{"compound": "O vacancy near the nitrided SiO2/4H-SiC interface (polar faces)", "system": "2.0 Å into the amorphous SiO2 from interface 1, the Si face, (0001), of 4H-SiC against nitrided SiO2, at a site bonded to 2 Si", "method": "HSE06", "remark": "one site in one model; the carrier is trapped on other atoms nearby; its rebonding leaves an atom further out short of a bond; this method missed its lab check; includes rebonding", "vertical level above valence band of 4H-SiC (charge +1 to 0) [eV]": 3.00, "relaxation energy after the vertical transition (charge +1 to 0) [eV]": 0.76, "mass-weighted displacement ΔQ between the charge states (+1/0) [amu^½ Å]": 15.5}